crystal; symmetry; system; theory; result
tetragonal beryllium diphosphide (BeP2); I41/a; -; DFT (r2SCAN); bulk modulus 95 GPa
orthorhombic La3Ca2GeAs2N; Cmcm; temperature: 300, bands: hse06; derived from Boltzmann transport at a constant relaxation time (r2SCAN's bands fitted to HSE06's, with spin-orbit coupling), and from Boltzmann transport with scattering in proportion to the density of states (r2SCAN's bands fitted to HSE06's, with spin-orbit coupling); Seebeck coefficient without doping at 300 K on which both models agree 0.0 μV/K